DFT results

Calculations on Fe2 La3 O14 Sb3 (R-3m) with SevenNet-0 (machine-learned potential) yield a bulk modulus of 143 GPa.